When a C atom (in CO; bonded to O, and to Ir of the surface; one of 2 alike) of reacted W(CO)6 (split into C4O4W (on Ir and O) and 2 × CO (on Ir)) on (111) surface of iridium with 25% of its fcc hollows occupied by oxygen in a 2×2 superstructure (adsorbed at a surface density of 0.98 × 10¹⁴ per cm²) is calculated with r2SCAN+rVV10 (remark: other products may be lower), the length of the C–O bond is 1.15 Å, the bond length between adsorbate C and surface Ir is 1.84 Å and the vertical distance above the highest heavy atom of the adsorbate-free surface is 0.8 Å.
We ran r2SCAN+rVV10 on a C atom (in CO; bonded to O, and to 3 W of the surface) of the adsorbed product of the step Ru(dmbd)(CO)3 → Ru(dmbd)(CO)2* + CO* (dmbd = 2,3-dimethylbutadiene) on bare W(110) (coverage 0.88 per nm²) (remark: the product may have lower forms) and found that its length of the C–O bond is 1.25 Å, its shortest C(adsorbate)–W(surface) bond length is 1.97 Å, its largest C(adsorbate)–W(surface) bond distance is 2.50 Å and its vertical distance above the highest heavy atom of the adsorbate-free surface is 1.4 Å.
We ran r2SCAN+rVV10 on a C atom (bonded to O and Co) of intact adsorbed CoCp(CO)2 on clean CoSi₂(111) with the surface stacking sequence Si/Co/Si (adsorbed at a surface density of 0.91 × 10¹⁴ per cm²) (remark: partly dissociated, with a bond stretched by over 18%) and found that its length of the C–O bond is 1.14 Å, its length of the C–Co bond is 1.73 Å and its vertical distance above the highest heavy atom of the adsorbate-free surface is 2.4 Å.
When the Kᵢ-C_O associate in α-quartz SiO₂ (charge state +2, C1 symmetry) is calculated with PBEsol at r2SCAN's lattice, the C–O bond length at the defect is 1.487 Å.
When C on O's site next to Si on Hf's site in monoclinic HfO2 (P21/c) (charge +3, at a 3-fold site of O, C1 symmetry) is calculated with HSE06 at r2SCAN's lattice, the length of the shortest C–O bond at the defect center is 1.328 Å and the average distance between the defect Si atom and 2 neighboring O atoms is 1.726 Å.
When a C atom (bonded to O and Co; one of 2 alike) of intact adsorbed CoCp(CO)2 on clean (0001)-oriented α-Al₂O₃ surface (adsorbed at a surface density of 0.73 × 10¹⁴ per cm²) is calculated with r2SCAN+rVV10, the length of the C–O bond is 1.17 Å, the length of the C–Co bond is 1.68 Å and the vertical distance above the highest heavy atom of the adsorbate-free surface is 2.7 Å.
When a C atom (bonded to O and Ru, and to 3 Mo of the surface; one of 3 alike) of intact adsorbed tricarbonyl(1,3-cyclohexadiene)ruthenium on bare Mo(110) (coverage 0.89 per nm²) is calculated with r2SCAN+rVV10, the length of the C–O bond is 1.34 Å, the length of the C–Ru bond is 2.01 Å, the shortest C(adsorbate)–Mo(surface) bond length is 2.17 Å, the largest C(adsorbate)–Mo(surface) bond distance is 2.32 Å and the vertical distance above the highest heavy atom of the adsorbate-free surface is 1.4 Å.
When a C atom (bonded to O and 2 C) of intact adsorbed hexafluoroacetylacetone (enol) on non-crystalline InGaZnO₄ carrying 6.9 OH per nm² of surface (adsorbed at a surface density of 0.86 × 10¹⁴ per cm²) is calculated with r2SCAN+rVV10 (remark: one small patch, and a learned potential made the glass; the surface is metastable, as it has a lower form; at best metastable, as a reacted form is lower; a bond of the surface opens), the length of the C–O bond is 1.33 Å, the shortest C–C bond is 1.33 Å, the length of the longest carbon–carbon bond is 1.51 Å and the vertical distance above the highest heavy atom of the adsorbate-free surface is 1.2 Å.
When a C atom (in CO; bonded to O, and to N of the surface) of reacted CO (turned into CNO (with N from the slab, on Ta)) on distorted form of the adsorbate-free c-TaN(100) surface (adsorbed at a surface density of 0.65 × 10¹⁴ per cm²) is calculated with r2SCAN+rVV10 (remark: the thin slab distorts; the surface is metastable, as it has a lower form; includes a rearrangement of the slab; other products may be lower), the length of the C–O bond is 1.21 Å, the bond length between adsorbate C and surface N is 1.19 Å and the vertical distance above the highest heavy atom of the adsorbate-free surface is 1.7 Å.
When a C atom (in C5H7O2; bonded to O and 2 C; one of 2 alike) of reacted acetylacetone (enol) (split into C5H7O2 (on Ga) and H (on N)) on bare GaN(10-10) (coverage 1.01 per nm²) is calculated with r2SCAN+rVV10 (remark: other products may be lower), the length of the C–O bond is 1.29 Å, the shortest C–C bond is 1.39 Å, the length of the longest carbon–carbon bond is 1.49 Å and the vertical distance above the highest heavy atom of the adsorbate-free surface is 2.5 Å.
When a C atom (in CO; bonded to O, and to Ru of the surface; one of 2 alike) of the adsorbed product of the step Co(C5H5)(CO)* → Co(C5H5)* + CO* (earlier: CoCp(CO)2 dissociates at its bond to CO) on bare Ru(0001) (coverage 0.99 per nm²) is calculated with r2SCAN+rVV10 (remark: not fully relaxed in its magnetic state; may be in another magnetic state; the product may have lower forms), the length of the C–O bond is 1.15 Å, the bond length between adsorbate C and surface Ru is 1.87 Å and the vertical distance above the highest heavy atom of the adsorbate-free surface is 2.0 Å.
We ran r2SCAN+rVV10 on a C atom (in C4O4W; bonded to O and W, and to Ru of the surface) of reacted W(CO)6 (split into C4O4W (on Al and Ru) and 2 × CO (on Ru)) on bare RuAl(110) (coverage 1.00 per nm²) (remark: other products may be lower) and found that its length of the C–O bond is 1.22 Å, its length of the C–W bond is 2.16 Å, its bond length between adsorbate C and surface Ru is 1.98 Å and its vertical distance above the highest heavy atom of the adsorbate-free surface is 1.8 Å.